Calculated properties

PBE0 gives tetragonal Sr$_{3}$HfTiO$_{7}$ (space group I4mm) (under biaxial strain of +0.75% in the (110) plane) a calculated lowest direct bandgap of 4.312 eV.
GGA-PBEsol gives rhombohedral BaGa$_{2}$HfO$_{6}$ (space group R$\bar{3}$) a C13 of 48.07 GPa, a C33 of 163.0 GPa, a C44 of 25.97 GPa, a Voigt-Reuss-Hill Poisson ratio ν$_{VRH}$ of 0.311, a longitudinal sound velocity v$_{l}$ (polycrystalline) of 5.256 km/s and a polycrystalline transverse sound velocity of 2.754 km/s.
GGA-PBEsol gives monoclinic Ag$_{4}$C$_{4}$N$_{4}$Te$_{3}$S (space group Pm) (biaxially strained by +4.5% in the (001) plane, cell otherwise fixed) (remark: doubtful) an imaginary refractive index (589 nm) of 0.177.
PET-OMat-S (machine-learned potential) gives tetragonal TaCo$_{2}$ (space group I4/mmm) (remark: doubtful: the cell is unstable against strain in DFT) a B$_{0}$ of 205 GPa.
HSE06+D3(BJ) predicts that 1T-Gd$_{2}$CCl$_{2}$ (space group P$\bar{3}$m1) has a largest local magnetic moment (spin contribution) of 7.011 Bohr magnetons.
GGA-PBEsol predicts that tetragonal CoVAl (space group I4mm) (at the lattice parameters of CoFeAl) has a mean NN distance of 2.405 Å and a mean V-site bond distance (CN = 14) of 2.626 Å.
GGA-PBEsol gives orthorhombic Ga$_{3}$AlPAs$_{3}$ (space group Pmm2) (uniaxially strained by +1.5% along [100]) an atomic volume of 22.2 Å³ per atom.
HSE06+BSE predicts that hexagonal LaCuO$_{2}$ (space group P6$_{3}$/mmc) (remark: doubtful) has a binding energy of the first direct exciton of 0.798 eV, an E$_{opt}$ (first bright exciton) of 3.391 eV, a threshold energy for strong absorption (10 per micrometer) of 3.248 eV, an optical reflectivity at a wavelength of 589 nm of 15.43 % and an index of refraction at 589 nm of 2.294.
SevenNet-0 (machine-learned potential) predicts that hexagonal NbCoPb (space group P$\bar{6}$2m) has an atomic volume of 17.2 Å³ per atom.
PET-OMAD-S (machine-learned potential) predicts that tetragonal Pd$_{3}$Al (space group I4/mmm) has a ΔH$_{f}$ of -0.64 eV atom⁻¹.
rev-vdW-DF2 gives monoclinic Zr$_{3}$SnSe$_{2}$Te$_{6}$ (space group P2/m) a ΔH$_{f}$ of -0.79 eV atom⁻¹.
GGA-PBEsol predicts that orthorhombic NbCuAl (space group Imma) has a B$_{0}$ of 171 GPa.
mBEEF predicts that tetragonal Y$_{4}$ScSb$_{5}$ (space group I4/m) has a density of electronic states g(E) within roughly 0.2 eV on either side of the Fermi level of 0.124 states/eV per atom.
HSE gives rhombohedral Co$_{2}$BO$_{3}$F (space group R$\bar{3}$c) (remark: not the ground state) a magnetization M of 0.86 μ_B/atom.
HSE gives orthorhombic MnFe$_{8}$Pd$_{2}$Ni (space group Pmm2) (uniaxially strained by +1.2% along [001]) a magnetization M of 2.46 μ_B/atom.
GGA-PBEsol predicts that tetragonal Cr$_{2}$NiAu (space group P4/mmm) (uniaxially strained by +2.4% along [110], zero transverse strain) has a mean NN distance of 2.558 Å, a shortest bond length from Cr to its first coordination sphere of 2.558 Å and a first-shell Cr bond distance (max.) of 2.679 Å.